Simulation summary

MgPd₃As (C2/m) | DFT-r2SCAN | formation energy: -0.54 eV atom⁻¹